Calculated properties

When the potassium tin sulfide K4SnS4 [P-43m] is calculated with r2SCAN (remark: doubtful: it includes the strain energy of another functional's geometry), the formation energy is -1.2 eV/atom.

When Cs2K3CuO2Te [P-4m2] is calculated with r2SCAN, the formation energy is -1.2 eV/atom.

We ran SevenNet-l3i5 (machine-learned potential) on the strontium palladium oxide SrPdO2 [P4/mmm] and found that its formation energy is -1.6 eV/atom.

We ran r2SCAN on TiMoCo intermetallic [Ima2] and found that its formation energy is -0.1 eV/atom.

We ran PET-MAD-S 1.6 (machine-learned potential) on Ti2TaHfSi4 [Pmmm] and found that its formation energy is -0.4 eV/atom.

When In2GeHfO7 [Cm] is calculated with RPBE (remark: doubtful: it includes the strain energy of another functional's geometry), the formation energy is -1.9 eV/atom.

When the barium bismuth niobium oxide Ba2BiNbO6 [I4/m] is calculated with MACE-MPA-0 (machine-learned potential), the formation energy is -2.6 eV/atom.

We ran r2SCAN+rVV10 on a sheet of GeSb2Se4 and found that its formation energy is -0.2 eV/atom.

We ran PET-OMat-S (machine-learned potential) on ThCoGa4 intermetallic [Cmcm] and found that its formation energy is -0.5 eV/atom.

We ran r2SCAN on Mn3Co2Ni intermetallic [P4/mmm] (remark: doubtful: it includes the strain energy of another functional's geometry) and found that its formation energy is -0.2 eV/atom.

We ran LDA on SnGe3C4 [C2/m] (remark: doubtful: it includes the strain energy of another functional's geometry) and found that its formation energy is 0.6 eV/atom.

When H2InFeO4 [Pm] is calculated with r2SCAN (remark: not the ground state; doubtful: it includes the strain energy of another functional's geometry), the formation energy is -1.5 eV/atom.

When Pr5Co3Al2 [I213] is calculated with PBE, the formation energy is -0.2 eV/atom.

When the gold antimonide AuSb3 [P4/mmm] is calculated with PBEsol, the formation energy is 0.1 eV/atom.

We ran PBE+D3(BJ) on LiSbF2Br2 [P4mm] and found that its formation energy is -1.7 eV/atom.

Measurements on ZnTe (F-43m) find a formation enthalpy of -28.1 kcal/mol (298 K). We ran MACE-MPA-0 (machine-learned potential) on the zinc telluride ZnTe [Cmcm] and found that its formation energy is -0.2 eV/atom.

We ran LDA on the yttrium aluminum oxide Y3AlO6 [R3] (remark: doubtful: it includes the strain energy of another functional's geometry) and found that its formation energy is -3.8 eV/atom.

We ran PET-OMat-S (machine-learned potential) on CeBrCl2 [Pm] and found that its formation energy is -2.3 eV/atom.

When LuGaAl2O6 [R3] is calculated with PBE (remark: doubtful: it includes the strain energy of another functional's geometry), the formation energy is -2.7 eV/atom.

When the scandium lead bismuth sulfide ScPb2BiS6 [Fm-3m] is calculated with PBE (remark: doubtful: it includes the strain energy of another functional's geometry), the formation energy is -0.3 eV/atom.

When the copper aluminum gallium oxide Cu2AlGaO4 [P312] is calculated with vdW-DF-C09 (remark: doubtful: it includes the strain energy of another functional's geometry), the formation energy is -1.8 eV/atom.

When PdAg2Cu3Sn2 intermetallic [Pm] is calculated with TPSS (remark: doubtful: it includes the strain energy of another functional's geometry), the formation energy is -0.1 eV/atom.

We ran r2SCAN on Rb3NbO8 [I-42m] (remark: doubtful: it includes the strain energy of another functional's geometry) and found that its formation energy is -1.5 eV/atom.

When PtAgGa4 [P4/mmm] is calculated with LDA (remark: doubtful: it includes the strain energy of another functional's geometry), the formation energy is 0.0 eV/atom.

When Mg2GeSnO6 [Cc] is calculated with SevenNet-l3i5+D3(BJ) (machine-learned potential), the formation energy is -2.1 eV/atom.

We ran MACE-MPA-0 (machine-learned potential) on FeCoB2 [Cc] and found that its formation energy is -0.4 eV/atom.

We ran r2SCAN+SOC on Hg2SSe [P4/mmm] (remark: doubtful: it includes the strain energy of another functional's geometry) and found that its formation energy is -0.1 eV/atom.

When the europium manganese ruthenium arsenide Eu2Mn9Ru3As7 [P-6] is calculated with PBE+U, the formation energy is -0.3 eV/atom.

We ran LDA on MnLi2Sn [Fm-3m] and found that its formation energy is 0.1 eV/atom.

When the lithium bismuth oxide LiBiO3 [R-3] is calculated with PBEsol, the formation energy is -1.2 eV/atom.

We ran LDA on In2GaAlSb4 [P3m1] (remark: doubtful: it includes the strain energy of another functional's geometry) and found that its formation energy is -0.1 eV/atom.

When Na2CrV3O8 [P1] is calculated with PBE+U, the formation energy is -2.3 eV/atom.